DFT results

Formula	Theory	Remark	Electron barrier height [eV]	Hole barrier height [eV]
CoSi on Ge(111)	r²SCAN with HSE06 band edges	-	0.60	0.05
PtCoO2 on 4H-SiC(0001)	r²SCAN with HSE06 band edges	this method failed its lab check	2.22	0.92